Zn7FeScO10 (zinc iron scandium oxide) (Pm) by r2SCAN+U -> shear modulus 49 GPa, modulus of elasticity 133 GPa
intermetallic InAlBi2 (P2/m) by r2SCAN+rVV10 -> shear modulus 17 GPa, modulus of elasticity 43 GPa
Ti2Mn3Ge (titanium manganese germanide) (P63/mmc) by r2SCAN -> shear modulus 92 GPa, modulus of elasticity 209 GPa
SbSI (Pnma) by r2SCAN -> shear modulus 8 GPa, modulus of elasticity 20 GPa
Rb2La6SnGeTe6 (Fm-3m) by r2SCAN+rVV10 -> shear modulus 27.3 GPa, modulus of elasticity 68.7 GPa
intermetallic VW (Pm-3m) by r2SCAN -> shear modulus 60.8 GPa, modulus of elasticity 169 GPa
MgSi2CN2 (Cc) by r2SCAN -> shear modulus 133 GPa, modulus of elasticity 328 GPa
YNiO2 (yttrium nickel oxide) (C2/m) by r2SCAN+U -> shear modulus 28 GPa, modulus of elasticity 79 GPa
MgZnMo2N4 (magnesium zinc molybdenum nitride) (Pm) by r2SCAN -> shear modulus 156 GPa, modulus of elasticity 392 GPa
CaLaCo2N2 (P-4m2) by r2SCAN -> shear modulus 55 GPa, modulus of elasticity 142 GPa
Ba3P2F4 (C222) by r2SCAN -> shear modulus 19 GPa, modulus of elasticity 51 GPa
LiZn2CoMn2O8 (P212121) by r2SCAN+U -> shear modulus 74 GPa, modulus of elasticity 194 GPa
SnS2 (P42/nmc) by r2SCAN+rVV10 -> shear modulus 15 GPa, modulus of elasticity 38 GPa
Ba2OsO3N (Cmcm) by r2SCAN -> shear modulus 61 GPa, modulus of elasticity 157 GPa
dmitryivanovite (calcium monoaluminate) by r2SCAN -> shear modulus 49 GPa, modulus of elasticity 124 GPa
KMnC4Sb (Immm) by r2SCAN -> shear modulus 39 GPa, modulus of elasticity 96 GPa
Ti4Mn2C5As (P63/mmc) by PBEsol -> shear modulus 135 GPa, modulus of elasticity 341 GPa
Co3Ge (cobalt germanide) (Fm-3m) by r2SCAN -> shear modulus 82 GPa, modulus of elasticity 215 GPa
La2MoO6 (P-3c1) by r2SCAN -> shear modulus 55 GPa, modulus of elasticity 145 GPa
intermetallic ScCoPdIn (P4/nmm) by r2SCAN+rVV10 -> shear modulus 63 GPa, modulus of elasticity 162 GPa
Cu3MgSi4O12 (P-1) by r2SCAN+U -> shear modulus 53 GPa, modulus of elasticity 131 GPa
FeNi3Si2 (iron nickel silicide) (Pmc21) by r2SCAN -> shear modulus 71 GPa, modulus of elasticity 190 GPa
FeNiAs (iron nickel arsenide) (P4/nmm) by r2SCAN -> shear modulus 38 GPa, modulus of elasticity 105 GPa
SrLaFeMoO6 (P21/m) by r2SCAN+U -> shear modulus 70 GPa, modulus of elasticity 184 GPa